Simulation summary

With r2SCAN+rVV10, we obtain for Pt3RhSe8 [R-3m] a free-carrier plasma energy without interband screening of 2.22 eV, a smallest principal Drude plasma energy ħω_p of 1.53 eV, a position of the lowest plasmon resonance of 0.81 eV, an above-plasmon transparency window width of 0.00 eV, a solar absorptance α$_s$ (opaque) of 56 % and a visible light transmission (VLT) through a 10 nm film of 25 %.
Calculations on Sn$_6$Cu$_3$Y$_2$ [I4mm, #107] with r2SCAN meta-GGA yield a free-carrier plasma energy without interband screening of 4.29 eV, a smallest principal Drude plasma energy ħω_p of 3.17 eV, a position of the lowest plasmon resonance of 13.59 eV, a −ε$_1$/ε$_2$ at 633 nm of 0.35, a solar absorptance α$_s$ (opaque) of 35 % and a visible light transmission (VLT) through a 10 nm film of 22 %.
With r2SCAN meta-GGA, we obtain for Cu$_5$PtNi$_2$ [I4/mmm, #139] a free-carrier plasma energy without interband screening of 4.71 eV, a smallest principal Drude plasma energy ħω_p of 4.30 eV, a −ε$_1$/ε$_2$ at 633 nm of 0.54, a solar absorptance α$_s$ (opaque) of 32 %, a visible light transmission (VLT) through a 10 nm film of 25 % and a width of the energy range where the principal components of Re ε differ in sign of 0.00 eV.
Calculations on Sc$_8$Sb$_3$PTe$_4$ [R$\bar{3}$m, #166] with r2SCAN meta-GGA yield a free-carrier plasma energy without interband screening of 3.17 eV, a smallest principal Drude plasma energy ħω_p of 2.86 eV, a position of the lowest plasmon resonance of 16.33 eV, a solar absorptance α$_s$ (opaque) of 61 %, a visible light transmission (VLT) through a 10 nm film of 43 % and a width of the energy range where the principal components of Re ε differ in sign of 0.00 eV.
Calculations on LaNiRuP2 [I-4m2] with r2SCAN meta-GGA yield a free-carrier plasma energy without interband screening of 3.06 eV, a smallest principal Drude plasma energy ħω_p of 2.66 eV, a position of the lowest plasmon resonance of 16.56 eV, a solar absorptance α$_s$ (opaque) of 44 %, a visible light transmission (VLT) through a 10 nm film of 30 % and a width of the energy range where the principal components of Re ε differ in sign of 0.00 eV.
With r2SCAN meta-GGA, we obtain for Ga$_4$Zn$_3$Ba$_2$Ge [P$\bar{4}$m2, #115] a free-carrier plasma energy without interband screening of 4.19 eV, a smallest principal Drude plasma energy ħω_p of 2.35 eV, a position of the lowest plasmon resonance of 11.42 eV, a −ε$_1$/ε$_2$ at 633 nm of 0.11, a solar absorptance α$_s$ (opaque) of 38 % and a visible light transmission (VLT) through a 10 nm film of 23 %.
Calculations on Ir$_9$Ti$_2$Sc [P4/mmm, #123] with r2SCAN meta-GGA yield a free-carrier plasma energy without interband screening of 5.62 eV, a smallest principal Drude plasma energy ħω_p of 5.17 eV, a solar absorptance α$_s$ (opaque) of 36 %, a visible light transmission (VLT) through a 10 nm film of 11 %, a width of the energy range where the principal components of Re ε differ in sign of 0.00 eV and an average interband contribution to Im(ε) in the 800–2500 nm range of 41.
With r2SCAN meta-GGA, we obtain for RhV$_6$Si [Pm$\bar{3}$, #200] a free-carrier plasma energy without interband screening of 3.05 eV, a position of the lowest plasmon resonance of 17.60 eV, a −ε$_1$/ε$_2$ at 633 nm of 0.36, a solar absorptance α$_s$ (opaque) of 33 %, a visible light transmission (VLT) through a 10 nm film of 13 % and an average interband contribution to Im(ε) in the 800–2500 nm range of 63.
With r2SCAN meta-GGA, we obtain for Ga$_3$NiMg$_4$ [Pmm2, #25] a free-carrier plasma energy without interband screening of 5.60 eV, a smallest principal Drude plasma energy ħω_p of 3.32 eV, a position of the lowest plasmon resonance of 13.25 eV, a −ε$_1$/ε$_2$ at 633 nm of 0.35, a solar absorptance α$_s$ (opaque) of 30 % and a visible light transmission (VLT) through a 10 nm film of 16 %.
With r2SCAN meta-GGA, we obtain for Pt$_2$NiTi [P4/mmm, #123] a free-carrier plasma energy without interband screening of 2.59 eV, a smallest principal Drude plasma energy ħω_p of 2.42 eV, a position of the lowest plasmon resonance of 22.16 eV, a solar absorptance α$_s$ (opaque) of 38 %, a visible light transmission (VLT) through a 10 nm film of 8 % and a width of the energy range where the principal components of Re ε differ in sign of 0.00 eV.
Calculations on PaCs$_2$Te$_3$O$_{12}$ [R$\bar{3}$m, #166] with r2SCAN meta-GGA yield a free-carrier plasma energy without interband screening of 2.01 eV, a smallest principal Drude plasma energy ħω_p of 0.37 eV, a position of the lowest plasmon resonance of 1.23 eV, an onset of interband transitions of 3.15 eV, an above-plasmon transparency window width of 1.92 eV and a solar absorptance α$_s$ (opaque) of 80 %.
Calculations on HfTiRu [Amm2] with r2SCAN meta-GGA yield a free-carrier plasma energy without interband screening of 3.70 eV, a smallest principal Drude plasma energy ħω_p of 3.22 eV, a position of the lowest plasmon resonance of 15.17 eV, a solar absorptance α$_s$ (opaque) of 42 %, a visible light transmission (VLT) through a 10 nm film of 17 % and a width of the energy range where the principal components of Re ε differ in sign of 0.00 eV.
With r2SCAN meta-GGA, we obtain for NbMoGaC [P63mc] a free-carrier plasma energy without interband screening of 4.52 eV, a smallest principal Drude plasma energy ħω_p of 2.82 eV, a position of the lowest plasmon resonance of 20.45 eV, a solar absorptance α$_s$ (opaque) of 44 %, a visible light transmission (VLT) through a 10 nm film of 26 % and a width of the energy range where the principal components of Re ε differ in sign of 0.00 eV.
With r2SCAN meta-GGA, we obtain for AuPd$_2$Ba [R$\bar{3}$m, #166] a free-carrier plasma energy without interband screening of 2.57 eV, a smallest principal Drude plasma energy ħω_p of 2.39 eV, a position of the lowest plasmon resonance of 23.42 eV, a solar absorptance α$_s$ (opaque) of 49 %, a visible light transmission (VLT) through a 10 nm film of 25 % and a width of the energy range where the principal components of Re ε differ in sign of 0.00 eV.
Calculations on Au$_2$Mg$_2$Sc [Pmmn, #59] with r2SCAN meta-GGA yield a free-carrier plasma energy without interband screening of 4.17 eV, a smallest principal Drude plasma energy ħω_p of 3.27 eV, a position of the lowest plasmon resonance of 10.26 eV, a −ε$_1$/ε$_2$ at 633 nm of 0.50, a solar absorptance α$_s$ (opaque) of 34 % and a visible light transmission (VLT) through a 10 nm film of 32 %.
Calculations on CuRh$_6$Sc$_5$ [Immm, #71] with r2SCAN meta-GGA yield a free-carrier plasma energy without interband screening of 4.39 eV, a smallest principal Drude plasma energy ħω_p of 4.01 eV, a position of the lowest plasmon resonance of 10.68 eV, a −ε$_1$/ε$_2$ at 633 nm of 0.26, a solar absorptance α$_s$ (opaque) of 42 % and a visible light transmission (VLT) through a 10 nm film of 33 %.